Computed values

According to r2SCAN+U, the (101) surface of beta-VO(SO4) (space group Pnma) (ending in O over V, from the bulk band edges) has a valence band maximum below the vacuum level of 7.73 eV. At the PBE0 level, an Y–Y defect pair (YCa–YCa) in CaF2 (calcium fluoride) (space group #225) (remark: the host may rearrange around Y_Ca–Y_Ca(-1); the host may rearrange around Y_Ca–Y_Ca(-2)) shows a (−/2−) thermodynamic transition level above the valence band edge of 9.80 eV.